Crystal, Symmetry, System, Theory, Energy relative to the unstrained cell [meV/atom], "Mean in-plane stress, positive in tension [GPa]"
AsBGaN, "P-6m2, #187", ε_biax = -0.5% in the (0001) plane, PET-OMAD-S+D3(BJ) (machine-learned potential), 1.257, -2.709
hexagonal diamond elemental silicon, "P63/mmc, #194", "biaxially strained by +3% in the (0001) plane, cell otherwise fixed", spline MEAM (force field), 27.96, 7.183